Computed values

amorphous InGaZnO4, O atom (bonded to 2 In, 1 Ga and 1 Zn; 3.82 Å from the defect) at an O vacancy (charge 0; the missing O was bonded to 2 In, 1 Ga and 1 Zn; nearest metals In at 2.1 Å, Zn at 2.2 Å, In at 2.3 Å, Ga at 2.4 Å and Zn at 3.3 Å) | r²SCAN (remark: not checked against measurements; a learned potential made the glass; with the core hole its sign may differ) | ΔEB(O 1s, initial state) with respect to the pristine-film O average: 0.68 eV | initial-state O 1s core-level binding energy shift relative to the same atom in the defect-free structure: 0.07 eV